Calculated properties

Q: What does B3LYP-D4/C-PCM with 12 explicit outer waters give for the dication [Cu(C2H6O2)(H2O)5]²⁺ in water (octahedral, doublet, ligand bound by 1 alcohol OH, protonated at alcohol O and coordinated alcohol O; ligand, in any protonation state: ethylene glycol) (remark: a species often fell apart among outer waters)?
A: The mean bond length from Cu to the ligand's alcohol OH is 2.383 Å, the average Cu–Ow bond distance is 2.109 Å, the count of donated hydrogen bonds to outer-sphere water is 10 and the number of hydrogen bonds accepted from outer-sphere water molecules is 4.